Al2NP (R3m) / GGA-PBEsol / E_f -0.70 eV/atom
GeF2 (P212121, No. 19) / PET-MAD-S 1.6 (machine-learned potential) (remark: doubtful: it includes the strain energy of another functional's geometry) / E_f -2.18 eV/atom [observed: formation enthalpy = -157.35 kcal/mol (298 K)]
Ta2NiLi2O7 (Cmcm, No. 63) / PBE+U / E_f -2.69 eV/atom
ZnHgPb6Se8 (P2/m, No. 10) / GGA-PBE / E_f -0.48 eV/atom
CoPdOTe (R3m, No. 160) / GGA-PBEsol / E_f -0.20 eV/atom
La4O4SSe (P2/m, No. 10) / SevenNet-0 (machine-learned potential) / E_f -3.17 eV/atom
Ga3Ge2 (P4/mbm, No. 127) / rSCAN (remark: doubtful: it includes the strain energy of another functional's geometry) / E_f 0.29 eV/atom
ordered Sn0.5Ge0.5O (P4mm, No. 99) / DFT-LDA / E_f -1.31 eV/atom
Zn2Mn3O5 (I4/mmm) / GGA-PBEsol / E_f -1.27 eV/atom
AgAuY2Sb4 (P-4m2, No. 115) / PET-OMat-S (machine-learned potential) / E_f -0.64 eV/atom
NiPt3S4 (R3m, No. 160) / MACE-MPA-0 (machine-learned potential) (remark: doubtful: it includes the strain energy of another functional's geometry) / E_f -0.22 eV/atom
Fe2MnNiB2 (Fmm2) / PET-OMat-S (machine-learned potential) / E_f -0.29 eV/atom
CrMnB8 (C2/m) / DFT-LDA (remark: doubtful: it includes the strain energy of another functional's geometry) / E_f -0.34 eV/atom
Mg2CdSb2 (P-3m1, No. 164) / r²SCAN (remark: doubtful: it includes the strain energy of another functional's geometry) / E_f -0.29 eV/atom
Sn2Os3La (P6/mmm, No. 191) / PET-OMat-S (machine-learned potential) / E_f 0.14 eV/atom
SnPbO3 (P4mm, No. 99) / MS2 (remark: doubtful: it includes the strain energy of another functional's geometry) / E_f -1.44 eV/atom